{"compound": "reaction WF6(g) + 3 chd(g) → W(s) + 3 C6H6(g) + 6 HF(g)", "system": "chd: 1,3-cyclohexadiene", "method": "ωB97M-V with measured sublimation enthalpies", "remark": "this method missed its lab check", "reaction enthalpy at 298 K [eV]": 1.07}
{"compound": "reaction Ir(EtCp)(chd)(g) + 4.633 N2H4(g) → Ir(s) + 139/15 HCN(g) + 17/3 H2(g) + 56/15 CH4(g)", "system": "chd: 1,3-cyclohexadiene", "method": "ωB97M-V with measured sublimation enthalpies", "remark": "this method missed its lab check", "reaction enthalpy at 298 K [eV]": 4.29}
{"compound": "reaction TiCl4(g) + 6 SiH2I2(g) → TiSi2(s) + 4 SiClI3(g) + 6 H2(g)", "method": "ωB97M-V with measured sublimation enthalpies and rev-vdW-DF2's formation energy of the solid", "remark": "this method missed its lab check", "reaction enthalpy at 298 K [eV]": -1.23}